| crystal | space group | system | theory | remark | result |
|---|---|---|---|---|---|
| S1 Sb2 Te2 | P2/m, monoclinic | - | BEEF-vdW | - | mean electron mass 0.19 electron masses |
| S2 W1 | - | 2D sheet | DFT-PBEsol | without LO-TO splitting | top optical phonon 438 cm⁻¹ |
| Ir1 Mo12 Pt3 | Fm-3, cubic | - | DFT-PBEsol | - | density of states within about 0.4 eV of the Fermi level 1.021 states/eV per atom |
| La1 Na1 O6 Ta2 | Fm-3m, cubic | - | AM05 | - | density of states within about 0.2 eV of the Fermi level 0.290 states/eV per atom |